Formula  Space group  System  Theory  Formation enthalpy [eV]
WMoSe4  Pm  neutral Se vacancy, Se-rich  HSE06+D3  3.35